DFT results

Calculations on a surface C atom (bonded to 3 H, and to C of the adsorbate; 2.2 Å above the adsorbate-free surface's top heavy atom) beside reacted hexafluorobutadiene (split into C5H3F5 (with CH3 from the slab, with no bond to the surface) and F (on Si)) on amorphous SiO2 surface with Si-CH3 species at an areal density of 4.1 nm⁻² (coverage 0.69 × 10¹⁴ cm⁻²) with HSE06 ΔSCF on r²SCAN+rVV10 geometries (remark: its lab check passed, but had no case like this; one small patch, and a learned potential made the glass; other products may be lower) yield a core-level C 1s binding energy (from the vacuum level of the adsorbate-free surface, calibrated to one measured line) of 290.87 eV.